Q: What does r2SCAN give for OsRb2O2F4 [C2/m]?
A: The electron mass (along b) is 4.4 m_e, the electron mass (along a) is 14 m_e and the electron mass (along c) is 18 m_e.

Q: What does r2SCAN+rVV10 give for RuAuF6 [C2/m]?
A: The mean Bader charge (Au) is 0.92 e, the mean Bader charge (Ru) is 2.46 e and the mean Bader charge (F) is -0.56 e.

Q: What does r2SCAN give for Au2MgF8 [I-4]?
A: The hole mass (in the ab plane) is 15 m_e and the hole mass (along c) is 17 m_e.

Task: estimate the r2SCAN result for Ga7NiSr2 [P-4m2].
Answer: unscreened plasma energy of free electrons 4.83 eV, least unscreened plasma energy over polarisations 3.30 eV, lowest plasmon 13.19 eV, plasmonic quality −ε1/ε2 at 633 nm 0.06, sunlight absorbed by an opaque piece 40 % and daylight through a 10 nm film 19 %